Computed values

Formula, Space group, System, Theory, CBM effective mass [m0]
SrAg2S2, No. 141, "uniaxial [100] strain of +1.5%, laterally clamped", GGA-PBEsol, 0.24